Formula & Symmetry & System & Method & Remark & Surface energy [J m-2] \\
\hline
(0001) rhombohedral Cu$_{5}$Al$_{2}$ surface & R$\bar{3}$m & slab thickness = 14.3 Å & BEEF-vdW & doubtful: it includes the strain energy of another functional's geometry & 1.33 \\